DFT results

Calculations on CoIrV [P63/mmc] (+1.5% (0001) biaxial strain) with DFT (r2SCAN) yield a lowest optical phonon at the zone centre (negative if imaginary) of 106.1 cm⁻¹. With PET-OMAD-S (machine-learned potential), we obtain for indium oxide (In2O3) [C2/m] (+3% strain applied along the [100] axis) a lowest optical phonon at the zone centre (negative if imaginary) of 27.82 cm⁻¹. Calculations on HfSc2C2 [Immm] with hybrid DFT (HSE06) yield a lowest optical phonon at the zone centre (negative if imaginary) of 115.1 cm⁻¹. With r2SCAN+D3(BJ)-ATM, we obtain for α-Al4SiC4 (+1.5% strain applied along the [11-20] axis) a lowest optical phonon at the zone centre (negative if imaginary) of 84.95 cm⁻¹, a mean electronic relative permittivity of 7.139 and a long-wavelength refractive index (mean over directions) of 2.672.